First-principles data

- C3Si7 in R3m: PET-MAD-S 1.6 (machine-learned potential) shear modulus (VRH average) 81.46 GPa, Hill-averaged Young's modulus 202.5 GPa, elastic stiffness c11 210.5 GPa, elastic stiffness c12 42.10 GPa, elastic stiffness c13 98.98 GPa, elastic stiffness c33 350.6 GPa